With r2SCAN+rVV10, we obtain for HfCl4 adsorbed on a full inhibitor layer of (dimethylamino)trimethylsilane (bound by SiMe3(NMe2) + H* → SiC3H9* + C2H7N; 2.8 per nm²) on a-SiO₂ slab with 4.1 surface OH per nm² (simulation cell cross-section 1.45 nm²) (remark: one patch of a glass that a learned potential made; the slab has a lower form) a shortest hafnium–carbon distance, from the molecule to an inhibitor of 2.93 Å, a vertical distance of the precursor's Hf above the undisturbed layer's highest heavy atom of 0.3 Å and a Q_Bader(adsorbate) of -0.02 e. With r2SCAN+rVV10, we obtain for tetrakis(dimethylamido)hafnium adsorbed on a full inhibitor layer of acetic acid (bound by AcOH + NH2* → C2H3O2* + NH3; 4.3 per nm²) on amorphous Si₃N₄ with surface densities of 4.3 NH₂ and 4.3 NH per nm² (simulation cell cross-section 1.16 nm²) (remark: one patch of a glass that a learned potential made; the slab has a lower form) a shortest hafnium–carbon distance, from the molecule to an inhibitor of 3.76 Å, a vertical distance of the precursor's Hf above the undisturbed layer's highest heavy atom of 2.0 Å and a Q_Bader(adsorbate) of 0.03 e.